[r2SCAN with semicore states] glassy InGaZnO4, O atom (bonded to 3 In and 1 Zn at 2.08 to 2.13 Å), defect-free quenched configuration #6 (remark: such values missed their lab check; a learned potential made the glass): electric quadrupole coupling constant C_Q of the O-17 nucleus = 1.85 MHz